Simulation summary

When the isolated neutral Co–Cs diatomic system (ΔE = E_pair − ΣE_atom, lowest electronic state identified) is calculated with scalar-relativistic ωB97M-V (remark: not checked against measurements), the interaction energy ΔE_int at 0.7 Å is 689.2 eV, the interaction energy ΔE_int at 0.8 Å is 417.4 eV, the interaction energy ΔE_int at 0.9 Å is 251.6 eV, the interaction energy ΔE_int at 1 Å is 153.1 eV, the interaction energy ΔE_int at 1.1 Å is 95.04 eV and the interaction energy ΔE_int at 1.2 Å is 59.91 eV.
We ran scalar-relativistic MP2 on an isolated pair of neutral Be and Ni atoms (lowest electronic state found, relative to the separate atoms) (remark: not checked against measurements) and found that its interaction energy ΔE_int at 0.8 Å is 41.80 eV and its interaction energy ΔE_int at 0.9 Å is 23.31 eV.
We ran scalar-relativistic r2SCAN on an isolated pair of neutral Zn and Sn atoms (lowest electronic state found, relative to the separate atoms) (remark: not checked against measurements) and found that its interaction energy ΔE_int at 2.2 Å is -0.278 eV and its interaction energy ΔE_int at 2.4 Å is -0.757 eV.
When the isolated neutral Ca–Xe diatomic system (ΔE = E_pair − ΣE_atom, lowest electronic state identified) is calculated with scalar-relativistic CCSD(T) (remark: not checked against measurements), the interaction energy ΔE_int at 0.7 Å is 640.6 eV, the interaction energy ΔE_int at 0.8 Å is 415.5 eV, the interaction energy ΔE_int at 0.9 Å is 283.4 eV, the interaction energy ΔE_int at 1 Å is 198.5 eV, the interaction energy ΔE_int at 1.1 Å is 139.5 eV and the interaction energy ΔE_int at 1.2 Å is 98.24 eV.
We ran scalar-relativistic r2SCAN on the isolated neutral Al–Si diatomic system (ΔE = E_pair − ΣE_atom, lowest electronic state identified) (remark: not checked against measurements) and found that its interaction energy ΔE_int at 0.4 Å is 883.4 eV, its interaction energy ΔE_int at 0.45 Å is 683.1 eV, its interaction energy ΔE_int at 0.5 Å is 529.1 eV, its interaction energy ΔE_int at 0.6 Å is 299.1 eV, its interaction energy ΔE_int at 0.7 Å is 176.3 eV and its interaction energy ΔE_int at 0.8 Å is 109.8 eV.
We ran scalar-relativistic r2SCAN on the isolated neutral Co–Sn diatomic system (ΔE = E_pair − ΣE_atom, lowest electronic state identified) (remark: not checked against measurements; r2SCAN's free Co atom has a configuration that isn't the lowest in CCSD(T)) and found that its interaction energy ΔE_int at 1 Å is 155.2 eV, its interaction energy ΔE_int at 1.1 Å is 98.56 eV, its interaction energy ΔE_int at 1.2 Å is 62.46 eV, its interaction energy ΔE_int at 1.3 Å is 39.43 eV, its interaction energy ΔE_int at 1.4 Å is 24.69 eV and its interaction energy ΔE_int at 1.5 Å is 15.25 eV.
We ran scalar-relativistic Hartree-Fock on the isolated neutral Cr–Mn diatomic system (ΔE = E_pair − ΣE_atom, lowest electronic state identified) (remark: not checked against measurements) and found that its interaction energy ΔE_int at 1.1 Å is 40.86 eV, its interaction energy ΔE_int at 1.2 Å is 27.96 eV, its interaction energy ΔE_int at 1.3 Å is 20.20 eV, its interaction energy ΔE_int at 1.4 Å is 14.72 eV, its interaction energy ΔE_int at 1.5 Å is 10.89 eV and its interaction energy ΔE_int at 1.6 Å is 8.126 eV.
When the isolated neutral V–Nb diatomic system (ΔE = E_pair − ΣE_atom, lowest electronic state identified) is calculated with scalar-relativistic LDA (remark: not checked against measurements), the interaction energy ΔE_int at 0.6 Å is 890.4 eV, the interaction energy ΔE_int at 0.7 Å is 516.6 eV, the interaction energy ΔE_int at 0.8 Å is 291.9 eV, the interaction energy ΔE_int at 0.9 Å is 165.8 eV, the interaction energy ΔE_int at 1 Å is 94.99 eV and the interaction energy ΔE_int at 1.1 Å is 53.71 eV.
When an isolated pair of neutral Zn and Se atoms (lowest electronic state found, relative to the separate atoms) is calculated with scalar-relativistic MP2 (remark: not checked against measurements), the interaction energy ΔE_int at 1.4 Å is 14.74 eV, the interaction energy ΔE_int at 1.5 Å is 8.528 eV, the interaction energy ΔE_int at 1.6 Å is 4.509 eV, the interaction energy ΔE_int at 1.8 Å is 0.371 eV, the interaction energy ΔE_int at 2 Å is -1.022 eV and the interaction energy ΔE_int at 2.2 Å is -1.194 eV.
When the isolated neutral H–Mg diatomic system (ΔE = E_pair − ΣE_atom, lowest electronic state identified) is calculated with scalar-relativistic ωB97M-V (remark: not checked against measurements), the interaction energy ΔE_int at 0.6 Å is 29.13 eV, the interaction energy ΔE_int at 0.7 Å is 19.69 eV, the interaction energy ΔE_int at 0.8 Å is 13.06 eV, the interaction energy ΔE_int at 0.9 Å is 8.329 eV, the interaction energy ΔE_int at 1 Å is 4.993 eV and the interaction energy ΔE_int at 1.1 Å is 2.682 eV.
We ran scalar-relativistic r2SCAN on the isolated neutral Ca–La diatomic system (ΔE = E_pair − ΣE_atom, lowest electronic state identified) (remark: not checked against measurements) and found that its interaction energy ΔE_int at 0.6 Å is 1039.6 eV, its interaction energy ΔE_int at 0.7 Å is 617.8 eV, its interaction energy ΔE_int at 0.8 Å is 393.0 eV and its interaction energy ΔE_int at 0.9 Å is 262.0 eV.
When the isolated neutral Br–Ru diatomic system (ΔE = E_pair − ΣE_atom, lowest electronic state identified) is calculated with scalar-relativistic LDA (remark: not checked against measurements), the interaction energy ΔE_int at 0.3 Å is 9497.5 eV, the interaction energy ΔE_int at 0.35 Å is 6341.8 eV, the interaction energy ΔE_int at 0.4 Å is 4453.0 eV, the interaction energy ΔE_int at 0.45 Å is 3210.1 eV, the interaction energy ΔE_int at 0.5 Å is 2284.1 eV and the interaction energy ΔE_int at 0.6 Å is 1232.4 eV.